compound, symmetry, system, method, lowest optical phonon at the zone centre (negative if imaginary) [cm⁻¹]
tetragonal ordered In₀.₅Al₀.₅P, #115, +0.8% equibiaxial strain in (001), PBE, 102.7
orthorhombic BiSbO₄, #65, -, SevenNet-l3i5 (machine-learned potential), 91.14
rhombohedral ordered In₀.₅Ga₀.₅Se, #160, at p = 2 GPa, rVV10, 46.70
trigonal AlGaAsSb, #156, -, PBEsol, 45.54
hexagonal ordered W₀.₅Mo₀.₅O₂, #187, +1% uniaxial deformation along [11̄00], PBE+D3(BJ), 23.95
orthorhombic GeSi₅, #51, -, r2SCAN, 87.68
In2NSb, P-4m2, -, PBE, 56.44
monoclinic Al₂ScLaO₆, #14, -, PBEsol, -93.16